When Hg<sub>2</sub>BiI<sub>2</sub> in P-1, no. 2 is calculated with r²SCAN+rVV10, the calculated band gap is 1.6 eV. When BiTmSr<sub>2</sub>O<sub>6</sub> in P2<sub>1</sub>/c, no. 14 is calculated with r²SCANh (remark: 4f levels left out), the calculated band gap is 3.8 eV.